DFT results

B7N5P2 [R3m] (+0.75% biaxial strain in the (11-20) plane) was studied in BEEF-vdW, where its density of states N(E) averaged over approximately EF ± 0.4 eV equals 0.051 states/eV per atom. Within rev-vdW-DF2, Ge2SeTe [Pmn2_1] (+2.4% biaxial strain in the (010) plane) is found to have a theoretical Eg (direct) of 0.555 eV. Within MACE-MPA-0+D3(BJ) (machine-learned potential), magnesium mercury zinc telluride (MgHgZn2Te4) [R3m] is found to have a GH of 15.07 GPa, a polycrystalline Young's modulus (Hill) of 40.75 GPa, an elastic tensor component C11 of 71.18 GPa, an elastic tensor component C12 of 36.01 GPa, an elastic tensor component C13 of 29.78 GPa and an elastic tensor component C33 of 79.24 GPa. Ti10Zn8AlGa intermetallic [I4/mmm] was studied in HSE06 hybrid DFT, where its atomic volume equals 15.5 Å³ per atom. MgPd6Ga intermetallic [P4/mmm] was studied in GGA-PBEsol, where its atomic volume equals 14.6 Å³ per atom. V2ZrCo3 intermetallic [P4/mmm] was studied in DFT-LDA, where its density of states N(E) averaged over approximately EF ± 0.2 eV equals 1.153 states/eV per atom, its spin polarization near the Fermi level equals 18.75 %, its maximum spin magnetic moment on a single atom equals 0.936 Bohr magnetons, its E_MCA (positive: easy axis, negative: easy plane) equals -0.011 meV per atom, its MAE per unit volume (positive for easy-axis anisotropy) equals -0.140 MJ/m³ and its M_orb for the most magnetic atomic species equals 0.012 Bohr magnetons. ScSbTe [P4/nmm] was studied in HSE06 hybrid DFT, where its E_form equals -1.01 eV atom⁻¹. Within PET-MAD-S 1.6 (machine-learned potential), TiCu6Al5 intermetallic [Cmmm] (remark: doubtful: it relaxed to a cell whose proportions differ from the given one's by over 8%) is found to have an E_form of -0.21 eV atom⁻¹. sodium zinc manganese chloride (Na2ZnMnCl6) [R3] (on the lattice of Na2CdMnCl6) was studied in GGA-PBEsol, where its net magnetic moment μ equals 0.50 μB/atom. Within GGA-PBEsol, indium scandium selenide (InScSe2) [P4/mmm] (remark: without LO-TO splitting) is found to have a top zone-centre optical mode of 169 cm^-1. AuGaS2 [I-42d] was studied in TASK, where its hole effective mass (harmonic mean over directions) equals 0.372 m₀. Within WC, Pd3Ga intermetallic [Pm-3m] is found to have an elastic tensor component C44 of 81.90 GPa, a Poisson's ratio from the Hill-averaged bulk and shear moduli of 0.375, a longitudinal sound speed in the polycrystalline material of 4.826 km s⁻¹, a transverse elastic wave velocity in the polycrystal of 2.155 km s⁻¹ and an elastic Debye temperature θD of 297.2 K. Within r2SCAN meta-GGA, MoIr3Co2 intermetallic [C2/m] is found to have a density of states N(E) averaged over approximately EF ± 0.2 eV of 0.845 states/eV per atom, a spin polarization near the Fermi level of -37.76 % and a maximum spin magnetic moment on a single atom of 1.599 Bohr magnetons. barium copper bismuth arsenide (Ba2Cu2BiAs) [P-6m2] (at 0.5 GPa) was studied in r2SCAN meta-GGA, where its atomic volume equals 27.7 Å³ per atom. Within LAK, strontium lithium fluoride (SrLi6F8) [R-3] (remark: doubtful: it includes the strain energy of another functional's geometry) is found to have an E_form of -3.38 eV atom⁻¹. Within HSE06+D3(BJ), Nb2SiSTe [P3m1] (remark: doubtful: it includes the strain energy of another functional's geometry) is found to have an E_form of -0.62 eV atom⁻¹. LaAuPb intermetallic [P6_3mc] was studied in SevenNet-l3i5 (machine-learned potential), where its lowest optical phonon frequency at Γ (imaginary shown as negative) equals 48.27 cm^-1. manganese nickel arsenide (Mn6NiAs2) [P-62m] was studied in SevenNet-l3i5 (machine-learned potential), where its elastic tensor component C44 equals 56.64 GPa, its Poisson's ratio from the Hill-averaged bulk and shear moduli equals 0.355, its longitudinal sound speed in the polycrystalline material equals 5.457 km s⁻¹, its transverse elastic wave velocity in the polycrystal equals 2.589 km s⁻¹ and its elastic Debye temperature θD equals 363.1 K. Within rVV10, C4H2N2S4 [P21/c] (at 4.5 GPa) is found to have a density of states N(E) averaged over approximately EF ± 0.4 eV of 0.201 states/eV per atom. Within SCAN, potassium oxide (K2O) [R-3m] (remark: doubtful) is found to have a hole effective mass (harmonic mean over directions) of 6.638 m₀. Within PET-OMat-S (machine-learned potential), calcium tungsten oxide (Ca2WO4) [I4/mmm] is found to have a lowest optical phonon frequency at Γ (imaginary shown as negative) of -78.23 cm^-1. Within PET-OMat-S (machine-learned potential), Ta3Nb4Ru6 intermetallic [R-3m] is found to have a GH of 70.10 GPa, a polycrystalline Young's modulus (Hill) of 190.3 GPa, an elastic tensor component C11 of 331.4 GPa, an elastic tensor component C12 of 154.2 GPa, an elastic tensor component C13 of 173.6 GPa and an elastic tensor component C33 of 341.4 GPa. Sr2BiSbO4BrCl [Pm] (at 8 GPa) was studied in HSE12s, where its theoretical VBM–CBM gap equals 4.34 eV. Within PET-OMat-S (machine-learned potential), TaRuFeIn intermetallic [F-43m] is found to have a bulk modulus K of 204 GPa.